## CdPbPo₂ (P2₁2₁2₁)
r2SCAN+rVV10 results
mass density: 8.71 g/cm^3
E_compound − E_competing phases: 58 meV atom⁻¹